At the HSE06 + Boltzmann transport with a constant relaxation time level, Bi2Te3-type diindium tritelluride (geometry optimized at the r²SCAN level) (remark: the same calculation in r2SCAN missed its lab check on Hall coefficients for a constant mean free path; without dispersion, so weakly bound layers or chains may lie too far apart; so anisotropic that a polycrystal's value can lie far from the mean) shows an ordinary RH at 295 K (H ∥ a, low-field limit, negative if electron-like) of -79.8 ×10⁻¹⁰ m³/C, a weak-field ordinary Hall constant at 295 K for a c-axis field (positive if hole-like) of -91.7 ×10⁻¹⁰ m³/C and an ordinary Hall coefficient R0 in the weak-field limit at 295 K, averaged over directions (negative for electron-like carriers) of -83.8 ×10⁻¹⁰ m³/C.
According to PBEsol + Boltzmann transport with electron-phonon scattering, trigonal BaSi2 (P-3m1) (remark: the same calculation in r2SCAN missed its lab check on Hall coefficients for a constant mean free path) has an ordinary RH at 295 K (H ∥ a, low-field limit, negative if electron-like) of -2.38 ×10⁻¹⁰ m³/C, a weak-field ordinary Hall constant at 295 K for a c-axis field (positive if hole-like) of -1.92 ×10⁻¹⁰ m³/C, an ordinary Hall coefficient R0 in the weak-field limit at 295 K, averaged over directions (negative for electron-like carriers) of -2.22 ×10⁻¹⁰ m³/C and a 295 K Hall mobility calculated from directional means (phonon scattering only) of 8.5 cm2/V·s.
At the r²SCAN+SOC + Boltzmann transport with a constant relaxation time level, orthorhombic Y5Pd2In4 (Pbam) (r²SCAN meta-GGA geometry, axes labelled b, a, c from longest to shortest) (remark: the same calculation in r2SCAN missed its lab check on Hall coefficients for a constant mean free path; a component's sign depends on the scattering that is assumed; so anisotropic that a polycrystal's value can lie far from the mean) shows an ordinary RH at 295 K (H ∥ a, low-field limit, negative if electron-like) of -3.21 ×10⁻¹⁰ m³/C, an ordinary Hall coefficient R0 at 295 K in a weak field parallel to b (negative for electron-like carriers) of 2.32 ×10⁻¹⁰ m³/C, a weak-field ordinary Hall constant at 295 K for a c-axis field (positive if hole-like) of 1.25 ×10⁻¹⁰ m³/C and an ordinary Hall coefficient R0 in the weak-field limit at 295 K, averaged over directions (negative for electron-like carriers) of 0.118 ×10⁻¹⁰ m³/C.
According to PBEsol + Boltzmann transport with a constant mean free path, tetragonal CaNi2Si2 (I4/mmm) (geometry optimized at the r²SCAN level) (remark: the same calculation in r2SCAN missed its lab check) has an ordinary RH at 295 K (H ∥ a, low-field limit, negative if electron-like) of 0.183 ×10⁻¹⁰ m³/C, a weak-field ordinary Hall constant at 295 K for a c-axis field (positive if hole-like) of 0.973 ×10⁻¹⁰ m³/C and an ordinary Hall coefficient R0 in the weak-field limit at 295 K, averaged over directions (negative for electron-like carriers) of 0.446 ×10⁻¹⁰ m³/C.
According to r²SCAN + Boltzmann transport with electron-phonon scattering, CsCl-type ScIr (remark: this method missed its lab check on Hall coefficients for a constant mean free path; may not be converged) has an initial slope dρ_H/dB of the ordinary Hall resistivity at 295 K (negative if electron-like) of 0.731 ×10⁻¹⁰ m³/C and a phonon-limited Hall mobility μH at 295 K of 23 cm2/V·s.
According to LAK + Boltzmann transport with a constant relaxation time, B2 MgAu (Pm-3m) (geometry optimized at the r²SCAN level) (remark: the same calculation in r2SCAN missed its lab check on Hall coefficients for a constant mean free path) has an initial slope dρ_H/dB of the ordinary Hall resistivity at 295 K (negative if electron-like) of -0.616 ×10⁻¹⁰ m³/C.
According to PBEsol + Boltzmann transport with a constant mean free path, tetragonal Pt8In2As (P4/mmm) (geometry optimized at the r²SCAN level) (remark: the same calculation in r2SCAN missed its lab check) has an ordinary RH at 295 K (H ∥ a, low-field limit, negative if electron-like) of 6.30 ×10⁻¹⁰ m³/C, a weak-field ordinary Hall constant at 295 K for a c-axis field (positive if hole-like) of 9.68 ×10⁻¹⁰ m³/C and an ordinary Hall coefficient R0 in the weak-field limit at 295 K, averaged over directions (negative for electron-like carriers) of 7.43 ×10⁻¹⁰ m³/C.
According to r²SCAN + Boltzmann transport with a constant relaxation time, Y3PbC (Pm-3m) (r2SCAN structure) (remark: this method missed its lab check on Hall coefficients for a constant mean free path) has an initial slope dρ_H/dB of the ordinary Hall resistivity at 295 K (negative if electron-like) of -9.14 ×10⁻¹⁰ m³/C.
At the r²SCAN + Boltzmann transport with a constant mean free path level, hexagonal HfRhSn (P-62c) (geometry optimized at the r²SCAN level) (remark: this method missed its lab check; so anisotropic that a polycrystal's value can lie far from the mean) shows an ordinary RH at 295 K (H ∥ a, low-field limit, negative if electron-like) of -4.29 ×10⁻¹⁰ m³/C, a weak-field ordinary Hall constant at 295 K for a c-axis field (positive if hole-like) of -31.6 ×10⁻¹⁰ m³/C and an ordinary Hall coefficient R0 in the weak-field limit at 295 K, averaged over directions (negative for electron-like carriers) of -13.4 ×10⁻¹⁰ m³/C.
According to LAK + Boltzmann transport with a constant mean free path, cubic NbO (niobium monoxide) (Pm-3m) (geometry optimized at the r²SCAN level) (remark: the same calculation in r2SCAN missed its lab check; the mean Hall coefficient's sign depends on the scattering that is assumed) has an initial slope dρ_H/dB of the ordinary Hall resistivity at 295 K (negative if electron-like) of -0.721 ×10⁻¹⁰ m³/C.
According to HSE06 + Boltzmann transport with a constant relaxation time, beta-strontium disilicide (geometry optimized at the r²SCAN level) (remark: the same calculation in r2SCAN missed its lab check on Hall coefficients for a constant mean free path; a component's sign depends on the scattering that is assumed) has an ordinary RH at 295 K (H ∥ a, low-field limit, negative if electron-like) of 3.80 ×10⁻¹⁰ m³/C, a weak-field ordinary Hall constant at 295 K for a c-axis field (positive if hole-like) of 0.502 ×10⁻¹⁰ m³/C and an ordinary Hall coefficient R0 in the weak-field limit at 295 K, averaged over directions (negative for electron-like carriers) of 2.70 ×10⁻¹⁰ m³/C.
At the r²SCAN+SOC + Boltzmann transport with a constant mean free path level, CaAuIn2 (Cmcm) (r2SCAN structure, axes a < c < b) (remark: the same calculation in r2SCAN missed its lab check) shows an ordinary RH at 295 K (H ∥ a, low-field limit, negative if electron-like) of -3.16 ×10⁻¹⁰ m³/C, an ordinary Hall coefficient R0 at 295 K in a weak field parallel to b (negative for electron-like carriers) of 2.94 ×10⁻¹⁰ m³/C, a weak-field ordinary Hall constant at 295 K for a c-axis field (positive if hole-like) of 2.44 ×10⁻¹⁰ m³/C and an ordinary Hall coefficient R0 in the weak-field limit at 295 K, averaged over directions (negative for electron-like carriers) of 0.741 ×10⁻¹⁰ m³/C.